{"compound": "Hg4Zn4Se5S3", "space_group": "P1", "method": "DFT-PBEsol", "energy of formation [eV per atom]": -0.46}
{"compound": "Zr2CoIr3In2", "space_group": "C222", "method": "DFT (r2SCAN)", "density of states within about 0.2 eV of the Fermi level [states/eV per atom]": 0.282}
{"compound": "YGeS", "space_group": "P4/nmm", "method": "MACE-MPA-0 (machine-learned potential)", "elastic constant C44 [GPa]": 39.58, "Poisson's ratio (Hill average)": 0.234, "longitudinal speed of sound in a polycrystal [km/s]": 4.968, "transverse speed of sound in a polycrystal [km/s]": 2.928, "elastic Debye temperature [K]": 350.4}
{"compound": "Tl2HfBr6", "space_group": "C2/m", "method": "MVS", "hole mass (harmonic mean over directions) [m_e]": 1.701}
{"compound": "BaMgAu2Al2", "space_group": "P-3m1", "method": "DFT-PBEsol", "energy of formation [eV per atom]": -0.58}
{"compound": "ordered Si0.5Ge0.5O2", "space_group": "I4_1md", "method": "PBE0", "calculated band gap [eV]": 6.02}
{"compound": "rhombohedral La2MnNiO6", "space_group": "R-3", "method": "hybrid DFT (HSE06)", "largest spin moment on one atom [μB]": 2.820, "experimental value": "La2MnNiO6 (double perovskite): ordered moment = 3 μB (ceramic, for Mn, neutron diffraction)"}
{"compound": "Mn4Pd4BiSb3", "space_group": "P-43m", "method": "PET-OMat-S (machine-learned potential)", "energy of formation [eV per atom]": -0.22}